Calculated properties

According to r2SCAN, RhCuO2 [P63/mmc, hexagonal] has a calculated density of 7.04 g/cm^3, a signed distance to the hull of all other phases (positive above) of -36 meV/atom and a cohesive energy of 4.56 eV/atom.
According to r2SCAN, BePbF6 [P21/c, monoclinic] has a calculated density of 4.53 g/cm^3, a signed distance to the hull of all other phases (positive above) of 67 meV/atom and a cohesive energy of 4.02 eV/atom.
According to PBE, Cd3AgTe4 [P-43m, cubic] has a calculated density of 5.65 g/cm^3, a signed distance to the hull of all other phases (positive above) of 50 meV/atom, a cohesive energy of 2.11 eV/atom and a D(EF) of 0.56 per eV per atom.
According to r2SCAN, Ti2LuSi [Cmcm, orthorhombic] has a calculated density of 6.56 g/cm^3, a signed distance to the hull of all other phases (positive above) of 20 meV/atom, a cohesive energy of 5.12 eV/atom and a D(EF) of 0.72 per eV per atom.
At the rev-vdW-DF2 level, BePb6I14 [R3, rhombohedral] (spin-unpolarized) shows a calculated density of 5.68 g/cm^3.
According to r2SCAN+rVV10, vacancy-ordered double perovskite cesium tin(IV) chloride [Fm-3m, cubic] has a calculated density of 3.65 g/cm^3, a signed distance to the hull of all other phases (positive above) of -95 meV/atom and a cohesive energy of 3.32 eV/atom.
According to r2SCAN, FeReP [Pnma, orthorhombic] has a calculated density of 13.01 g/cm^3, a signed distance to the hull of all other phases (positive above) of 51 meV/atom, a cohesive energy of 5.46 eV/atom and a D(EF) of 0.26 per eV per atom.
According to r2SCAN, Er2Co2Pb [Cmmm] has a calculated density of 10.57 g/cm^3 and a D(EF) of 0.277 per eV per atom.
According to r2SCAN, WPt2 [P63/mmc] (no spin) has a calculated density of 20.56 g/cm^3, a cohesive energy of 6.60 eV/atom and a D(EF) of 1.113 per eV per atom.
At the r2SCAN level, ZnHTe [P3m1, trigonal] shows a calculated density of 5.38 g/cm^3, a signed distance to the hull of all other phases (positive above) of 83 meV/atom and a cohesive energy of 2.32 eV/atom.
According to r2SCAN, IrLuB4 [Cmmm, orthorhombic] has a calculated density of 11.43 g/cm^3, a signed distance to the hull of all other phases (positive above) of -42 meV/atom, a cohesive energy of 6.69 eV/atom and a D(EF) of 0.16 per eV per atom.
At the r2SCAN+rVV10 level, Ba3Se4I2 [C2/c, monoclinic] shows a calculated density of 5.05 g/cm^3, a signed distance to the hull of all other phases (positive above) of -6 meV/atom and a cohesive energy of 4.07 eV/atom.
At the r2SCAN level, NaTlHgF6 [I4mm] shows a calculated density of 7.36 g/cm^3, a signed distance to the hull of all other phases (positive above) of 45 meV/atom and a cohesive energy of 3.04 eV/atom.
Experimentally, CaMgSi2O6 (diopside, C2/c) has a density of 3.29 g/cm³ (specific gravity). According to r2SCAN, calcium magnesium metasilicate [P1, triclinic] has a calculated density of 2.98 g/cm^3 and a cohesive energy of 6.16 eV/atom.
According to r2SCAN+rVV10, K3BiO4 [P2/c] has a calculated density of 4.78 g/cm^3, a signed distance to the hull of all other phases (positive above) of -47 meV/atom and a cohesive energy of 3.58 eV/atom.
At the r2SCAN+rVV10 level, chalcopyrite In0.5Ga0.5P shows a calculated density of 4.53 g/cm^3, a signed distance to the hull of all other phases (positive above) of 11 meV/atom and a cohesive energy of 3.62 eV/atom.
At the r2SCAN level, ZrAg2F6 [Pmn21, orthorhombic] shows a calculated density of 5.37 g/cm^3, a signed distance to the hull of all other phases (positive above) of 24 meV/atom and a cohesive energy of 4.63 eV/atom.
According to r2SCAN+rVV10, GaLaBa [Cmcm, orthorhombic] has a calculated density of 4.97 g/cm^3 and a cohesive energy of 3.55 eV/atom.
According to r2SCAN, NpRaN2 [R-3m, rhombohedral] has a calculated density of 10.94 g/cm^3, a signed distance to the hull of all other phases (positive above) of 58 meV/atom, a cohesive energy of 4.93 eV/atom and a D(EF) of 0.37 per eV per atom.
According to r2SCAN, YPS [Pnma] has a calculated density of 4.27 g/cm^3, a signed distance to the hull of all other phases (positive above) of 17 meV/atom, a cohesive energy of 5.27 eV/atom and a D(EF) of 0.00 per eV per atom.
When BeRh (Pm-3m) is measured, the density is 9.036 g/cm³ (X-ray density). At the PBE level, B2 BeRh shows a calculated density of 8.65 g/cm^3, a cohesive energy of 5.33 eV/atom and a D(EF) of 0.70 per eV per atom.
According to HSE06, Pd4Nd8PbBa3O20 [Pnc2, orthorhombic] has a calculated density of 7.76 g/cm^3.
According to r2SCAN, BaRbF3 [P4/nmm, tetragonal] has a calculated density of 4.73 g/cm^3 and a cohesive energy of 4.68 eV/atom.
According to r2SCAN+rVV10, MoLiN2 [R3m, rhombohedral] has a calculated density of 5.70 g/cm^3, a cohesive energy of 4.98 eV/atom and a D(EF) of 0.59 per eV per atom.
At the r2SCAN+rVV10 level, ordered In0.5Ga0.5BO3 [R-3, rhombohedral] shows a calculated density of 5.33 g/cm^3, a signed distance to the hull of all other phases (positive above) of -3 meV/atom and a cohesive energy of 5.91 eV/atom.
At the PBE level, TiNi3S5 [P-3m1, trigonal] shows a calculated density of 4.06 g/cm^3, a cohesive energy of 4.52 eV/atom and a D(EF) of 0.84 per eV per atom.
According to r2SCAN, Th3PoO8 [Pm-3m] has a calculated density of 9.95 g/cm^3, a signed distance to the hull of all other phases (positive above) of 42 meV/atom and a cohesive energy of 6.94 eV/atom.
Experimentally, RhTi2 (phase not stated) has a density of 6.76 g/cm³. According to r2SCAN, RhTi2 [I4/mmm, tetragonal] has a calculated density of 7.23 g/cm^3, a signed distance to the hull of all other phases (positive above) of -47 meV/atom, a cohesive energy of 5.60 eV/atom and a D(EF) of 0.40 per eV per atom.
According to r2SCAN, KHgF3 [Pmma] has a calculated density of 5.97 g/cm^3 and a cohesive energy of 2.97 eV/atom.
According to PBE, L12 Ir3Sc [Pm-3m, cubic] has a calculated density of 16.85 g/cm^3, a signed distance to the hull of all other phases (positive above) of -41 meV/atom, a cohesive energy of 7.13 eV/atom and a D(EF) of 1.17 per eV per atom.
At the r2SCAN level, La4N2Te3 [C2/m, monoclinic] shows a calculated density of 6.09 g/cm^3, a signed distance to the hull of all other phases (positive above) of 33 meV/atom and a cohesive energy of 5.45 eV/atom.
According to r2SCAN, ordered Hf0.5Zr0.5O [P321, trigonal] has a calculated density of 9.90 g/cm^3, a cohesive energy of 7.28 eV/atom and a D(EF) of 0.02 per eV per atom.